Calculated properties

| Crystal | Symmetry | Functional | Mean density of states in a window of roughly ±0.2 eV centred on E_F [states/eV per atom] | Mean magnitude of the group velocity on the Fermi surface [10⁵ m/s] | Arithmetic mean of the Voigt and Reuss shear moduli [GPa] | Young's modulus (Voigt–Reuss–Hill average) [GPa] | ν_H | Speed of sound (longitudinal, polycrystalline) [km s⁻¹] |
|---|---|---|---|---|---|---|---|---|
| Ta3Pd | Cmmm | DFT (PBEsol) | 0.946 | 4.175 | 64.67 | 176.4 | 0.364 | 4.334 |